First-principles data

Al2MgN4Si [Pmn21]; r2SCAN; ΔEf: -1.50 eV per atom
MgNiO2 [R-3m]; r2SCAN+U; ΔEf: -2.14 eV per atom
MnP-type molybdenum monoarsenide [Pnma]; r2SCAN; ΔEf: -0.27 eV per atom
Lu24Cu7MoO48 [P1]; r2SCAN+U; ΔEf: -3.16 eV per atom
O9Sr2V3 [Cc]; r2SCAN+rVV10; ΔEf: -3.00 eV per atom
MgO3Pb [R-3]; HSE06; ΔEf: -1.56 eV per atom
InCrO3 [Pnma]; r2SCAN; ΔEf: -2.10 eV per atom
MnO5V2 [Cmcm]; r2SCAN+U+rVV10; ΔEf: -2.35 eV per atom
MgZrN2 [R-3m]; r2SCAN+rVV10; ΔEf: -1.66 eV per atom
disodium tetratellurite [P-1]; r2SCAN+rVV10; ΔEf: -1.38 eV per atom
Ag7Ba8F8NaTe8 [I-4m2]; r2SCAN+rVV10; ΔEf: -2.25 eV per atom
Pd3Rb2S4 [Fddd]; r2SCAN+rVV10; ΔEf: -0.85 eV per atom